Simulation summary

Calculations on GaBNP (space group P3m1) (at 5 GPa) with DFT-PBEsol yield a wavenumber of the lowest-lying optical phonon at the Brillouin zone centre (negative if imaginary) of 151.0 cm⁻¹.